## Mg2ZnSSe2 in Imm2, no. 44
DFT-PBEsol results
static permittivity: 8.0

## Mo2WRu3Ni6 in C2/m, no. 12, (001) plane strained biaxially by -3.6%
DFT-PBEsol results
remark: without LO-TO splitting
top optical phonon: 308 cm⁻¹

## Sc2RuNi in P4/mmm, no. 123
vdW-DF-cx results
calculated band gap: 0.00 eV

## AuCu3O2 in P2, no. 3
DFT-r2SCAN results
remark: without LO-TO splitting
top optical phonon: 657 cm⁻¹